Calculated properties

At the r2SCAN+rVV10 level, a neutral O vacancy in Sr2LaAl3Sn2O12 in I41/acd (O-rich) shows an E_f of 5.77 eV. At the r2SCAN+rVV10 level, rhombohedral CdInAsTe in R3m shows a crystallographic density D_x of 5.73 g cm⁻³, a formation energy with respect to competing phases of 41 meV atom⁻¹ and an energy of cohesion of 2.78 eV per atom. According to HSE, orthorhombic CaMgSnS4 in Pmc21 has a calculated band gap of 1.97 eV. According to r2SCAN+rVV10, Ce3CBi in Pm-3m (remark: the magnetic order is undecided) has a magnetic moment per atom of 0.58 μB per atom. At the r²SCAN level, monoclinic Ti8Mo3N12 in C2/m (rich: N) shows a surface energy of the easiest face's energetically favored termination at the upper limit of the N chemical potential of 1.59 J/m2 and a work function Φ for the most stable facet and termination at the N-rich limit of 2.85 eV. According to BEEF-vdW, on RPBE's structures, a (0001) slab of trigonal Ti17Ta3PtAu11C16 in P3m1 has a ΔE_ads of H* (DFT, BEEF-vdW) of 0.26 eV, an E_ads of OH (BEEF-vdW) of 0.64 eV and a BEEF-vdW adsorption energy difference E_ads(H) − E_ads(OH) of -0.39 eV. At the HSE level, orthorhombic NaPd2GaSe4 in Pmmn shows a calculated band gap of 1.21 eV. According to r²SCAN, tetragonal Cu11Hg4Si5Te20 in I-42m has a mean atomic volume of 27.5 Å3/atom. According to r²SCAN, orthorhombic Re3B in Cmcm has a ΔH_f of -0.23 eV per atom. At the r²SCAN level, monoclinic La2HfN3 in C2/m shows a calculated band gap of 0.00 eV. At the r2SCAN+rVV10 level, a (121) slab of orthorhombic Ba2AuO3 in Immm shows a surface energy per unit area of 0.72 J/m2. According to r2SCAN+rVV10, the (322) surface of CuMg3AlTe5 in P1 has a surface energy per unit area of 0.50 J/m2.